First-principles data

LDA predicts that a neutral interstitial O atom (O_i) in orthorhombic InSc2YN4 (Cmmm, No. 65) (32-atom cell, from the pure elements) (remark: doubtful: it includes the strain energy of another functional's geometry) has an E_f of -0.98 eV.

r²SCAN+rVV10 predicts that an orthorhombic Sn2Ni(0 1 0) slab (Pnma, No. 62) (4.0 Å film) has a surface energy per unit area of 1.04 J/m².

MACE-MPA-0 (machine-learned potential) gives a neutral native Al interstitial (Al_i) in tetragonal AlGa3La (I4mm, No. 107) (25-atom cell, from the pure elements) an E_f of 2.71 eV.

r²SCAN predicts that a neutral Sb vacancy (VSb) in trigonal InAuNi2Sb (P3m1, No. 156) (45-atom cell) has a mean density of states in a window of roughly ±0.4 eV centred on E_F of 0.479 states/eV per atom.

GAM predicts that an orthorhombic AlInAsSb(1 0 0) slab (Pmmn, No. 59) (17.5 Å film) (remark: doubtful: it includes the strain energy of another functional's geometry) has a surface energy per unit area of 0.18 J/m².

r²SCAN gives a (100) film of PdMnYSi2 (about 8 Å thick, with Re for the outermost Mn) (remark: doubtful) an electron work function of 4.42 eV.

GGA-PBEsol gives a hexagonal Ga3IrY2(10-10) slab (P6_3/mmc, No. 194) (4.7 Å film) a surface energy per unit area of 1.29 J/m².

r²SCAN predicts that a neutral vanadium antisite on the Al site in cubic AlV3 (Fm-3m, No. 225) (32-atom cell) (remark: doubtful: the average over energy may be far from the value at the Fermi level itself, and can even change the other way) has a mean density of states in a window of roughly ±0.4 eV centred on E_F of 1.025 states/eV per atom.

HSE06+D3 gives a sheet of monoclinic ZrS2I2 (C2/m, No. 12) (2 layers) an electron affinity (EA) of 4.33 eV.

HSE06 gives a tetragonal Mo3Ta5(1 1 0) slab (P4/mmm, No. 123) (11.4 Å film) (remark: doubtful: it includes the strain energy of another functional's geometry) a surface energy per unit area of 2.77 J/m².

GGA-PBEsol gives a neutral W vacancy (VW) in cubic Ni4PdW (F-43m, No. 216) (24-atom cell, from the pure elements) an E_f of 3.20 eV.

vdW-DF2 predicts that triclinic Pt2TeSCl4 (P1, No. 1) has a volume of 26.7 Å³ per atom.

PET-OMAD-S (machine-learned potential) gives rhombohedral SnTi6ZrSi3 (R3m, No. 160) a polycrystalline transverse sound velocity of 3.313 km/s and a θ_D from the mean sound velocity of 435.0 K.

HSE06 gives a (100) film of Co5Ta4 (about 12 Å thick ({110} on the underlying cubic axes)) a mean density of states in a window of roughly ±0.2 eV centred on E_F of 0.488 states/eV per atom.

r²SCAN gives F substituting for S (next to 3 Cr) in SrCuCrS3 (P21/m) (8.33% F) a lattice parameter a of 7.484 Å, a cell parameter along the b axis of 3.775 Å, a unit-cell edge length c of 8.393 Å, a ⟨d_NN⟩ (dopant site, 3-fold coordination) of 2.406 Å and a lattice volume change on a per-atom basis of -0.949 %.

HSE06 gives a (110) film of yttrium disilicide (about 8 Å thick, with La for the outermost Y) a mean density of states in a window of roughly ±0.2 eV centred on E_F of 0.352 states/eV per atom.

GGA-PBEsol gives Lu on the Ag site (LuAg) in tetragonal silver gallium telluride (I-42d, No. 122) (1 in 8) (remark: doubtful) a substitution energy of -0.32 eV.

GGA-PBEsol predicts that a tetragonal AuPtW(1 1 0) slab (P4/nmm, No. 129) (9.8 Å film) has a surface energy per unit area of 2.52 J/m².

GGA-PBEsol predicts that a neutral La vacancy (VLa) in trigonal Ag2LaSrGe2 (P-3m1, No. 164) (24-atom cell, from the pure elements) has an E_f of 4.23 eV.

r²SCAN+SOC predicts that a neutral interstitial H atom (H_i) in orthorhombic Pd3Y4Ge (Pmm2, No. 25) (32-atom cell) has a mean density of states in a window of roughly ±0.4 eV centred on E_F of 0.605 states/eV per atom.

GLLB-SC predicts that a sheet of tetragonal phosphonium bromide (P4/nmm, No. 129) (1 layer) has a m_h* (harmonic average over directions) of 1.603 m_0.

r²SCAN predicts that Mg substituting for Nb in A15 Nb3Si (Pm-3n) (1 in 24) has a substitution energy of 0.91 eV.

PBEsol+DMFT predicts that Ru substituting for Ge in Fe13Ge3 (Pm-3m) (1 in 6) has a largest lasting magnetic moment of any d shell in the paramagnetic regime of 2.338 Bohr magnetons and a highest instantaneous on-site magnetic moment of the d electrons of 2.609 Bohr magnetons.

r²SCAN gives Ge on the Ga site (GeGa) (14-fold site) in rhombohedral Ga4PtRu3 (R-3m, No. 166) (1 in 16) a mean density of states in a window of roughly ±0.4 eV centred on E_F of 0.294 states/eV per atom.